formula, space group, case, functional, remark, result
bare Mo(110) versus amorphous SiO2 with 4.1 OH per nm², -, "initial uptake of Mo(CO)6 after the inhibitor butylphosphonic acid (100 Pa; a layer with a one-molecule gap in each cell wherever it stays), precursor at 10 Pa", transition-state theory on optB88-vdW//r2SCAN+rVV10 (no better than guessing on published processes), "r2SCAN+rVV10 missed its lab check on sticking probabilities; first steps on ideal surfaces, not a film's selectivity; one patch of a glass that a learned potential made; the slab has a lower form; this approach missed its lab check on selectivity; uptake on Mo(110) may be too low; uptake on SiO2 may be too high", orders of magnitude by which uptake on Mo(110) is faster than on SiO2 at 250 °C -53.0
bare Ru(0001), -, "reaction HfI4 → HfI4* (between the inhibitors) at a full inhibitor layer of butanal (bound by butanal → C4H7O* + ½ H2; 3.8 per nm²), 1.57 nm² cell, gas at 10 Pa", transition-state theory on r2SCAN+rVV10, "not checked against measurements; from a constrained structure, not a true saddle; the inhibitors move aside, over an unknown barrier; the top may be a constrained point on the way into the layer; with estimated vibrations", "log10(net TOF / s⁻¹) at 150 °C, without competing reactions 0.2; log10(net TOF / s⁻¹) at 250 °C, without competing reactions -0.2; log10(net TOF / s⁻¹) at 350 °C, without competing reactions -0.5"
amorphous ternary oxide containing indium and zinc in a mole ratio of 1 to 3, -, "Zn atom (bonded to 4 O; 2.99 Å from the defect) at an O vacancy (charge 0; the missing O was bonded to 2 In and 2 Zn; nearest metals Zn at 1.5 Å, In at 1.9 Å, In at 2.4 Å, Zn at 2.6 Å and Zn at 3.0 Å)", LAK on r2SCAN geometries, such values missed their lab check; a learned potential made the glass; it may ionize in a larger cell; includes a lasting rearrangement of the glass, ⁶⁷Zn NMR quadrupolar coupling parameter C_Q -14.3 MHz
Ti3AlC(001)/a-HfO2/Ti3AlC(001) MIM structure, -, O atom (bonded to 1 Al at 1.87 Å and 2 Hf at 2.10 to 2.11 Å; bonded to the added Al; 2.0 Å into the amorphous HfO2 from the electrode's outer plane) at Al on Ti's site (in the electrode's outer plane) in a stack, r2SCAN ΔSCF, atoms' shifts narrowly missed their lab check; one small model of the interface; the stack's own moments are left out, O 1s core-level shift (CLS) referenced to the same atom in the defect-free cell 0.16 eV
gas-phase ion-pair formation e⁻ + Ga(MeCp)Me2 → GaMe2⁺ + MeCp⁻ + e⁻, -, -, PBE0-D3(BJ)//ωB97X-D3(BJ), not checked against measurements, thermodynamic threshold (T = 0 K) 7.20 eV
Nb (niobium), "Im-3m, cubic", "under (001)[100] shear, all other stress components relaxed", r2SCAN, the structure may change to another form before the highest stress, true shear stress at a shear strain of 17.5% 5.81 GPa; true shear stress at a shear strain of 21% 8.12 GPa; true shear stress at a shear strain of 24.5% 10.4 GPa; true shear stress at a shear strain of 28% 12.4 GPa; true shear stress at a shear strain of 29.8% 13.0 GPa
Zn-Sn co-doped wurtzite GaN with 8.33% Zn and 8.33% Sn on the cation sites, -, "relaxed lattice parameters and positions (zero stress), one Ga40Zn4Sn4N48 SQS, no configurational averaging", HSE06, not checked against measurements, a-axis length 3.219 angstrom; c lattice parameter 5.222 angstrom
6-atom Rh cluster on the bare AlN(10-10) surface, -, not reacted with the substrate, rev-vdW-DF2, "the same calculation in r2SCAN+rVV10 missed its lab check; a larger cell may hold a lower, longer shape; the flat form isn't level", energy of the heaped or upright form less the flat-lying form 0.34 eV